r2SCAN+rVV10 run on In4As3P(100) slab (P-43m), terminated by half a layer of As, with 2 In beneath finished: tensile surface stress averaged over directions = 1.1 N/m
DFT-r2SCAN run on Ta10W(40-3) slab (C2/m), Ta10W-terminated, with Ta10W beneath finished: tensile surface stress averaged over directions = 2.9 N/m
DFT-r2SCAN run on BaPt2Si2(110) slab (C2/c), Ba-terminated, with Si beneath finished: tensile surface stress averaged over directions = 0.1 N/m
DFT-r2SCAN run on Y2CuO4 (Cmce), (311) surface, ending in half a plane of O over 2 O and O finished: tensile surface stress averaged over directions = 2.2 N/m
r2SCAN+rVV10 run on RbGd2CuSe4 (Cmcm), (100) surface, ending in RbGd2CuSe4 over RbGd2CuSe4 finished: tensile surface stress averaged over directions = 0.4 N/m
r2SCAN+U run on Magnéli phase Ti6O11(010) slab (P-1), O-terminated, with TiO beneath finished: tensile surface stress averaged over directions = -0.2 N/m
DFT-r2SCAN run on CdGaAsS (R3m), (11-20) surface, ending in CdGaAsS over CdGaAsS finished: tensile surface stress averaged over directions = 0.4 N/m
DFT-r2SCAN run on Nb4CrSi3(101) slab (I4/mcm), Nb-terminated, with Si beneath finished: tensile surface stress averaged over directions = 0.8 N/m
DFT-r2SCAN run on Pd3Ag2S(100) slab (P4_132), PdAg-terminated, with PdS beneath finished: tensile surface stress averaged over directions = 1.1 N/m
DFT-r2SCAN run on BaLaSi2(100) slab (Cmcm), BaLaSi2-terminated, with BaLaSi2 beneath finished: tensile surface stress averaged over directions = 0.7 N/m
DFT-r2SCAN run on BaUTiO6(001) slab (P2_1/c), O-terminated, with TiO beneath finished: tensile surface stress averaged over directions = 0.1 N/m
DFT-r2SCAN run on HoRu2SiC (Cmcm), (100) surface, ending in HoRu2SiC over HoRu2SiC finished: tensile surface stress averaged over directions = 1.3 N/m
DFT-r2SCAN run on LaAl2Ge2(10-11) slab (P-3m1), Al-terminated, with Ge beneath finished: tensile surface stress averaged over directions = 0.0 N/m
DFT-r2SCAN run on AgPd(SO4)2(112) slab (C2/m), O-terminated, with O beneath finished: tensile surface stress averaged over directions = 1.0 N/m
r2SCAN+rVV10 run on La5Al4Br4(001) slab (I4/mcm), terminated by half a layer of Br, with Br beneath finished: tensile surface stress averaged over directions = 0.2 N/m
DFT-r2SCAN run on Al2SeO6(101) slab (Pnnm), O-terminated, with AlO beneath finished: tensile surface stress averaged over directions = -0.7 N/m